Q: What does hybrid DFT (HSE06) give for GdBiBr6 (C2)?
A: The theoretical band-gap energy is 4.36 eV.

Task: estimate the r²SCAN+rVV10 result for La₄As₃Se (I4/mmm).
Answer: formation energy from the elements -1.99 eV/atom

Task: estimate the the study of a defect (r²SCAN, along one configuration coordinate) result for a Rh-for-Nb substitution in Nb₂MoO₈ (P1).
Answer: defect emission linewidth (FWHM) at T = 300 K 0.59 eV and Huang–Rhys parameter S of the defect center 10.1

Task: estimate the r²SCAN+rVV10 result for Pb₃TiO₅ (P2₁).
Answer: theoretical density 8.02 g cm⁻³, decomposition energy (negative if stable) 47 meV/atom and cohesive energy 5.13 eV/atom

Task: estimate the DFT (r2SCAN) result for a neutral N-site vacancy in LiMoN₂ (R3m).
Answer: change in net magnetic moment per vacancy -6.23 Bohr magnetons

Task: estimate the hybrid DFT (HSE06) result for AgGa₅Se₈ (Amm2).
Answer: theoretical direct gap Eg^dir 1.23 eV and theoretical E_gap with SO coupling 1.19 eV

Task: estimate the DFT (r2SCAN) result for Zr₄CuN₂ (I4/mmm).
Answer: elastic shear modulus 83 GPa and E 215 GPa

Task: estimate the r²SCAN+rVV10 result for C₄H₁₀N₂S (P2₁/c).
Answer: formation energy from the elements -0.19 eV/atom

Q: What does DFT (r2SCAN) give for Cu₁₆Zn₇TiSn₈Se₂₄S₈ (P1)?
A: The elastic shear modulus is 27 GPa and the E is 71 GPa.

Task: estimate the r²SCANh result for GeSi₂S₆ (C2/c).
Answer: formation energy from the elements -0.59 eV/atom

Experimentally, CdTe (F-43m) has a band gap of 1.56 eV (0 K).
Q: What does hybrid DFT (HSE06) give for zinc-blende CdTe (F-43m)?
A: The theoretical band-gap energy is 1.49 eV.

Task: estimate the DFT (r2SCAN) result for Ga₇Te₁₀ (R32).
Answer: theoretical density 5.28 g cm⁻³, decomposition energy (negative if stable) -3 meV/atom and cohesive energy 2.92 eV/atom

Q: What does DFT (r2SCAN) give for CePd3In2 (Pnma)?
A: The elastic shear modulus is 31 GPa and the E is 85 GPa.

Q: What does r²SCAN+rVV10 give for CdC₄HO₄N₃·2H₂O (P2₁/c)?
A: The elastic shear modulus is 13 GPa and the E is 35 GPa.

Q: What does r²SCAN+rVV10 give for monoclinic RbTaO₃?
A: The elastic shear modulus is 29 GPa and the E is 78 GPa.

Experiment gives AlP (F-43m) a smallest direct gap of 3.56 eV (300 K).
Task: estimate the hybrid DFT (HSE06) result for zinc-blende AlP.
Answer: theoretical direct gap Eg^dir 4.20 eV